{"compound": "GeO2-covered Ge(001)", "system": "Ge atom (bonded to 1 H at 1.62 Å and 3 Ge at 2.44 Å; bonded to the added H; 3.9 Å into the Ge from the interface) at interstitial H (charge -1; 5.0 Å into the Ge from the interface) in a stack", "method": "PBEsol ΔSCF on HSE06 geometries", "remark": "atoms' shifts narrowly missed their lab check; one small model of the interface", "Ge 2p CLS vs. the same atom with the defect absent [eV]": -0.47, "Ge 2p core-level shift in the initial-state approximation, with respect to the same atom in the absence of the defect [eV]": -0.52, "contribution of final-state screening to the germanium 2p XPS shift compared with the same atom without the defect [eV]": 0.05}
{"compound": "w-AlN", "system": "O_N–Ge_Al pair, charge -2, atom: Ge with 3 N at 2.11 to 2.52 Å and 2 Al at 2.70 Å, part of the defect", "method": "r²SCAN ΔSCF", "remark": "such values missed their lab check", "Ge 2p XPS chemical shift vs. Ge on the Al site (q = +1) [eV]": -4.66, "Ge 2p BE shift due to initial-state effects, relative to the Ge-on-Al defect at q = +1 [eV]": -4.07, "final-state contribution to the Ge 2p core-level shift relative to Ge on the Al site in charge state +1 [eV]": -0.59}
{"compound": "quartz-type GeO2", "system": "H_i–H_i pair, charge 0, atom: Ge with 4 O at 1.74 to 1.75 Å, 3.4 Å from the defect", "method": "r²SCAN ΔSCF", "remark": "such values missed their lab check", "Ge 2p core-level shift (CLS) referenced to the ideal bulk crystal [eV]": -0.04, "initial-state term of ΔEB(Ge 2p) (defective minus perfect crystal) [eV]": -0.04, "final-state contribution to the Ge 2p core-level shift relative to the perfect crystal [eV]": 0.00}
{"compound": "α-Al2O3", "space_group": "R-3c, no. 167", "system": "Ge_Al–Ga_Al pair, charge -1, atom: Ge with 6 O at 2.07 to 2.30 Å, part of the defect", "method": "r²SCAN ΔSCF", "remark": "such values missed their lab check", "Ge 2p XPS chemical shift vs. Ge on the Al site (q = +1) [eV]": -3.10, "Ge 2p BE shift due to initial-state effects, relative to the Ge-on-Al defect at q = +1 [eV]": -3.00, "final-state contribution to the Ge 2p core-level shift relative to Ge on the Al site in charge state +1 [eV]": -0.10}
{"compound": "beta-Si3N4", "system": "V_N–Ge_Si pair, charge +3, on the N site with 3 Si at 1.73 Å, atom: Ge with 3 N at 1.75 to 1.76 Å, part of the defect", "method": "PBEsol ΔSCF on r²SCAN geometries", "remark": "such values missed their lab check", "Ge 2p XPS chemical shift vs. Ge on the Si site (q = 0) [eV]": 2.16}
{"compound": "SiO2-capped Si0.75Ge0.25(001) pseudomorphically strained to silicon", "system": "Ge atom (bonded to 3 Si at 2.34 to 2.38 Å and 1 Ge at 2.42 Å; 2.4 Å from the defect's centre; 4.8 Å into the Si0.75Ge0.25 from the interface) at a Si vacancy (charge -1; spin moment 1 μB; 3.4 Å into the Si0.75Ge0.25 from the interface) in a stack", "method": "PBEsol ΔSCF on HSE06 geometries", "remark": "atoms' shifts narrowly missed their lab check; one small model of the interface; the alloy is an ordered stand-in; the mean of any spin-split line; atoms move off their sites; a bond of the stack has broken; the defect has rebonded away from its first site", "Ge 2p CLS vs. the same atom with the defect absent [eV]": -0.38}
{"compound": "zinc-blende Si0.5Ge0.5", "space_group": "F-43m, no. 216", "system": "Sn_Ge–Sb_Si pair, an ordered alloy, charge +1, atom: Ge with 3 Si at 2.38 to 2.39 Å and 1 Sb at 2.60 Å, 2.6 Å from the defect", "method": "r²SCAN ΔSCF", "remark": "such values missed their lab check; one k-point can split like atoms by about 0.3 eV", "Ge 2p core-level shift (CLS) referenced to the ideal bulk crystal [eV]": 0.51, "initial-state term of ΔEB(Ge 2p) (defective minus perfect crystal) [eV]": 0.54, "final-state contribution to the Ge 2p core-level shift relative to the perfect crystal [eV]": -0.03}
{"compound": "4H-SiC", "system": "P_Si–Ge_Si pair, 4H polytype, charge +1, on the Si site with 4 C at 1.89 to 1.90 Å and the Si site with 4 C at 1.88 to 1.89 Å, atom: Ge with 4 C at 1.95 to 1.99 Å, part of the defect", "method": "HSE06 ΔSCF on r²SCAN geometries", "remark": "such values missed their lab check", "Ge 2p XPS chemical shift vs. Ge on the Si site (q = 0) [eV]": 0.47}
{"compound": "m-ZrO2", "system": "Ti_Zr–Ge_Zr pair, charge 0, atom: Ge with 6 O at 1.87 to 2.26 Å, part of the defect", "method": "r²SCAN ΔSCF", "remark": "such values missed their lab check", "Ge 2p XPS chemical shift vs. Ge on the Zr site (q = 0) [eV]": -0.07, "Ge 2p BE shift due to initial-state effects, relative to the Ge-on-Zr defect at q = 0 [eV]": -0.09, "final-state contribution to the Ge 2p core-level shift relative to Ge on the Zr site in charge state 0 [eV]": 0.02}
{"compound": "diamond-cubic Ge", "space_group": "Fd-3m", "system": "Ag on Ge's site, at the measured lattice, charge +1, atom: Ge with 1 Ag at 2.43 Å and 3 Ge at 2.44 Å, 2.4 Å from the defect", "method": "r²SCAN ΔSCF", "remark": "such values missed their lab check; the ground state's spin is unsure; one k-point can split like atoms by about 0.3 eV", "Ge 2p core-level shift (CLS) referenced to the ideal bulk crystal [eV]": -0.61, "initial-state term of ΔEB(Ge 2p) (defective minus perfect crystal) [eV]": -0.56, "final-state contribution to the Ge 2p core-level shift relative to the perfect crystal [eV]": -0.05}
{"compound": "pseudomorphic Si0.5Ge0.5/Si(001)", "system": "Ge atom (bonded to 2 Ge at 2.45 to 2.46 Å and 1 Si at 2.52 Å; 2.1 Å from the defect's centre; 6.3 Å into the Si0.5Ge0.5 from the interface) at a Ge vacancy (charge 0; 7.8 Å into the Si0.5Ge0.5 from the interface) in a stack", "method": "r²SCAN ΔSCF on HSE06 geometries", "remark": "atoms' shifts narrowly missed their lab check; one small model of the interface", "ΔEB(Ge 2p) with respect to the mean EB inside the Si0.5Ge0.5 without the defect [eV]": -0.18}
{"compound": "α-quartz SiO2", "space_group": "P3_221, no. 154", "system": "Cu_i–Ge_Si pair, charge +1, atom: Ge with 4 O at 1.71 to 1.79 Å, part of the defect", "method": "r²SCAN ΔSCF", "remark": "such values missed their lab check", "Ge 2p XPS chemical shift vs. Ge on the Si site (q = 0) [eV]": 1.18, "Ge 2p BE shift due to initial-state effects, relative to the Ge-on-Si defect at q = 0 [eV]": 1.27, "final-state contribution to the Ge 2p core-level shift relative to Ge on the Si site in charge state 0 [eV]": -0.09}